Simulation summary

We ran rev-vdW-DF2 on the reaction SiH2Cl2* → SiHCl2* + H* on Si-terminated NiSi2(111) precovered with 5.2 CH2CHCH2 per nm² (1.15 nm² cell) (remark: not checked against measurements; the surface itself rearranges; the layer has a lower arrangement that the search missed; the search may have missed a lower arrangement of the layer) and found that its reaction energy relative to isolated adsorbed species, without coadsorbate interactions is -0.05 eV.
We ran HSE06-D3(BJ)//r²SCAN+rVV10 on the reaction GeH3* → GeH2* + H* (decomposition of an adsorbed fragment; the group's H moves to a surface Si atom that is two bonds from its site) at the two atoms of one dimer (Si-GeH3 and Si-H) on otherwise clean Si(001)-(2×1) with one subsurface Ge atom directly below the reaction site (2.36 nm² simulation cell) (remark: not checked against measurements) and found that its reaction energy is 0.50 eV and its ΔEr (product at best site found) is -1.02 eV.
We ran RPBE//rev-vdW-DF2 on CO2* → CO* + O* on Mo(321) at a CO precoverage of 9.0 nm⁻² (periodic surface cell of 1.11 square nanometres) (remark: not checked against measurements; the layer rearranges into a higher form than its reference, and a lower one may exist; the surface itself rearranges; the layer rearranges into a lower form than its reference; the layer has a lower arrangement that the search missed; the search may have missed a lower arrangement of the layer) and found that its reaction energy relative to isolated adsorbed species, without coadsorbate interactions is -0.09 eV.
We ran RPBE//rev-vdW-DF2 on CH3I* → CH3* + I* on Al/Cu-terminated η2-CuAl(001) (axes b < c < a) (remark: not checked against measurements) and found that its reaction energy relative to isolated adsorbed species, without coadsorbate interactions is -1.91 eV.
We ran r²SCAN+rVV10//rev-vdW-DF2 on the reaction Ti(CH3)2(NH3)Cp2* → Ti(CH3)(NH3)Cp2* + CH3* on N/Ti-terminated TiN(100) (remark: this method puts whole depositions too far uphill) and found that its reaction energy relative to isolated adsorbed species, without coadsorbate interactions is -0.42 eV.
We ran r²SCAN+rVV10//rev-vdW-DF2 on the surface reaction CH3CH2OH_ads → CH3CH2O_ads + H_ads on Rh(111) with 3.0 × 10¹⁴ cm⁻² of preadsorbed CH2CHCH2 (periodic surface cell of 1.01 square nanometres) (remark: not checked against measurements; the slab's lower magnetic state isn't used) and found that its reaction energy relative to isolated adsorbed species, without coadsorbate interactions is -0.36 eV.
We ran r²SCAN+rVV10//rev-vdW-DF2 on the decomposition of CH3CHCH* into CH2CHCH* and H* over Ni/Si-terminated NiSi(010) (lattice constants ordered b < a < c) (remark: not checked against measurements) and found that its reaction energy relative to isolated adsorbed species, without coadsorbate interactions is -0.30 eV.
When the reaction Ta(CH3C(CH2)(CH3)N)* → Ta* + CH3C(CH2)(CH3)N* on Si-terminated TaSi2(10-12) precovered with 15.7 Si per nm² (periodic surface cell of 1.53 square nanometres) is calculated with optB88-vdW//rev-vdW-DF2 (remark: this method puts whole depositions too far uphill; the surface itself rearranges; the layer rearranges into a lower form than its reference; an adsorbed state may be short-lived; the layer has a lower arrangement that the search missed; the layer is metastable), the reaction energy relative to isolated adsorbed species, without coadsorbate interactions is 0.23 eV.